First-principles data

* RbIn5S8 in C2/m: r2SCAN+rVV10 total magnetic moment per atom 0.00 μB/atom
* ordered Ta0.25Nb0.75C in Cmmm: r²SCAN total magnetic moment per atom 0.00 μB/atom
* kesterite-type Ag2ZnGeS4: HSE06 total magnetic moment per atom 0.00 μB/atom
* Mg2PbN in P6_3/mmc: r²SCAN total magnetic moment per atom 0.00 μB/atom
* Sn3Te2Se in Pnma: r2SCAN+rVV10 total magnetic moment per atom 0.00 μB/atom
* ScBr in R-3m: r2SCAN+rVV10 (remark: the magnetic order is undecided) total magnetic moment per atom 0.42 μB/atom
* NdBrF2 in R-3m: r2SCAN+rVV10 (remark: 4f moments left out) total magnetic moment per atom 0.00 μB/atom
* Y4Ni3Al16 in P4/mmm: r²SCAN total magnetic moment per atom 0.00 μB/atom
* C40 vanadium disilicide in P6_422: r²SCAN (remark: the magnetic order is undecided) total magnetic moment per atom 0.06 μB/atom
* V2Si in Pnma: r²SCAN total magnetic moment per atom 0.00 μB/atom
* Sc2TeI2 in R-3m: r2SCAN+rVV10 total magnetic moment per atom 0.00 μB/atom
* ZrTaN in P4/nmm: GGA-PBEsol total magnetic moment per atom 0.00 μB/atom
* chalcopyrite magnesium germanium phosphide: HSEsol total magnetic moment per atom 0.00 μB/atom
* Sr2ZnAsN in P2_1/m: r²SCAN total magnetic moment per atom 0.00 μB/atom
* ordered Ga0.875Al0.125As in F-43m: HSE06 total magnetic moment per atom 0.00 μB/atom
* Sr3Ta2O8 in I4_1/a: r²SCAN total magnetic moment per atom 0.00 μB/atom